Calculated properties

Calculations on BiSbS2Te (space group Cm) with HSE06+D3(BJ) yield a heat of formation of -0.34 eV/atom.
With HSE06, we obtain for Zr2Nb2CB3 (space group Cmmm) (remark: doubtful: it includes the strain energy of another functional's geometry) a heat of formation of -0.69 eV/atom.
Calculations on NiAu2In (space group P4/mmm) with MS0 yield a heat of formation of -0.10 eV/atom.
With PBEsol, we obtain for CsZnP (space group P63/mmc) a heat of formation of -0.41 eV/atom.